{"formula": "(111) face of bare iridium", "case": "ordered monolayer of the alkyne C10H18 (R-C≡CH → RCC* + ½ H2, R = octyl), packing density 3.93 molecules/nm², 1 per supercell", "xc": "BEEF-vdW on rev-vdW-DF2 geometries", "remark": "not checked against measurements", "work function Φ of the uncoated substrate [eV]": 5.72}
{"formula": "clean RuO2(110) surface", "case": "ordered monolayer of the sulfonic acid C8H18O3S (R-SO3H → RSO3* + H*, R = octyl, H* on a surface anion), packing density 5.1 molecules/nm², 2 per supercell", "xc": "optB88-vdW on rev-vdW-DF2 geometries", "remark": "not checked against measurements; r2SCAN+rVV10's magnetism here may be an artefact; noisy by about 0.05 eV", "work function Φ of the uncoated substrate [eV]": 5.75}
{"formula": "bare θ-TaN(0001), Ta termination", "case": "ordered monolayer of the carboxylic acid C13H26O2 (R-COOH → RCOO* + ½ H2, R = dodecyl), packing density 5.38 molecules/nm², 2 per supercell", "xc": "BEEF-vdW on rev-vdW-DF2 geometries", "remark": "not checked against measurements", "work function Φ of the uncoated substrate [eV]": 5.25}
{"formula": "(0001) face of bare titanium", "case": "ordered monolayer of the carboxylic acid C7H6O2 (R-COOH → RCOO* + ½ H2, R = phenyl), packing density 3.85 molecules/nm², 2 per supercell", "xc": "rev-vdW-DF2", "remark": "not checked against measurements; r2SCAN+rVV10's magnetism here may be an artefact", "work function Φ of the uncoated substrate [eV]": 4.58}
{"formula": "(0001) face of bare ruthenium", "case": "ordered monolayer of the carboxylic acid C7HF5O2 (R-COOH → RCOO* + ½ H2, R = pentafluorophenyl), packing density 2.65 molecules/nm², 1 per supercell", "xc": "optB88-vdW on rev-vdW-DF2 geometries", "remark": "not checked against measurements; noisy by about 0.05 eV", "work function Φ of the uncoated substrate [eV]": 5.32}
{"formula": "(111) face of bare gold", "case": "ordered monolayer of the phosphonic acid C18H39O3P (R-PO(OH)2 → RPO3* + H2, R = octadecyl), packing density 3.43 molecules/nm², 1 per supercell", "xc": "optB88-vdW on rev-vdW-DF2 geometries", "remark": "not checked against measurements; noisy by about 0.05 eV; without the herringbone reconstruction", "work function Φ of the uncoated substrate [eV]": 5.49}
{"formula": "(110) face of bare tantalum", "case": "ordered monolayer of the phosphonic acid C10H6F17O3P (R-PO(OH)2 → RPO3* + H2, R = 1H,1H,2H,2H-perfluorodecyl), packing density 3.26 molecules/nm², 1 per supercell", "xc": "optB88-vdW on rev-vdW-DF2 geometries", "remark": "not checked against measurements; noisy by about 0.05 eV", "work function Φ of the uncoated substrate [eV]": 4.97}
{"formula": "(111) face of bare aluminum", "case": "ordered monolayer of the phosphonic acid C11H26NO3P (R-PO(OH)2 → RPO3H* + ½ H2, R = 11-aminoundecyl), packing density 4.15 molecules/nm², 2 per supercell", "xc": "BEEF-vdW on rev-vdW-DF2 geometries", "remark": "not checked against measurements", "work function Φ of the uncoated substrate [eV]": 4.27}
{"formula": "bare Ni(111)", "case": "ordered monolayer of the amine C10H6F17N (R-NH2 → RNH2*, R = 1H,1H,2H,2H-perfluorodecyl), 3.21 molecules per nm², 1 per cell", "xc": "optB88-vdW on rev-vdW-DF2 geometries", "remark": "not checked against measurements; noisy by about 0.05 eV", "work function Φ of the uncoated substrate [eV]": 5.38}
{"formula": "(0001) face of bare rhenium", "case": "ordered monolayer of the carboxylic acid C7H6O2 (R-COOH → RCOO* + ½ H2, R = phenyl), packing density 5.08 molecules/nm², 2 per supercell", "xc": "optB88-vdW on rev-vdW-DF2 geometries", "remark": "not checked against measurements; noisy by about 0.05 eV", "work function Φ of the uncoated substrate [eV]": 5.26}
{"formula": "(110) face of bare copper", "case": "ordered monolayer of the amine C8H19N (R-NH2 → RNH2*, R = octyl), packing density 5.58 molecules/nm², 1 per supercell", "xc": "rev-vdW-DF2", "remark": "not checked against measurements", "work function Φ of the uncoated substrate [eV]": 4.74}
{"formula": "(111) face of bare silver", "case": "ordered monolayer of the thiol C11H22S (R-SH → RS* + ½ H2, R = undec-10-enyl), packing density 3.97 molecules/nm², 2 per supercell", "xc": "BEEF-vdW on rev-vdW-DF2 geometries", "remark": "not checked against measurements", "work function Φ of the uncoated substrate [eV]": 4.67}
{"formula": "bare Nb(110)", "case": "ordered monolayer of the phosphonic acid C6H7O3P (R-PO(OH)2 → RPO3H* + ½ H2, R = phenyl), 4.34 molecules per nm², 2 per cell", "xc": "optB88-vdW on rev-vdW-DF2 geometries", "remark": "not checked against measurements; noisy by about 0.05 eV", "work function Φ of the uncoated substrate [eV]": 4.70}
{"formula": "bare RuAl(110)", "case": "ordered monolayer of the thiol C6H6S (R-SH → RS* + ½ H2, R = phenyl), 3.19 molecules per nm², 2 per cell", "xc": "optB88-vdW on rev-vdW-DF2 geometries", "remark": "not checked against measurements; r2SCAN+rVV10's magnetism here may be an artefact; noisy by about 0.05 eV", "work function Φ of the uncoated substrate [eV]": 4.92}
{"formula": "(111) face of bare platinum", "case": "ordered monolayer of the thiol C10H5F17S (R-SH → RS* + ½ H2, R = 1H,1H,2H,2H-perfluorodecyl), packing density 3 molecules/nm², 1 per supercell", "xc": "optB88-vdW on rev-vdW-DF2 geometries", "remark": "not checked against measurements; noisy by about 0.05 eV", "work function Φ of the uncoated substrate [eV]": 5.99}
{"formula": "bare CoSi2(111), ending in a Si-Co-Si trilayer", "case": "ordered monolayer of the thiol C12H26S (R-SH → RS* + ½ H2, R = dodecyl), packing density 5.47 molecules/nm², 2 per supercell", "xc": "optB88-vdW on rev-vdW-DF2 geometries", "remark": "not checked against measurements; noisy by about 0.05 eV", "work function Φ of the uncoated substrate [eV]": 5.31}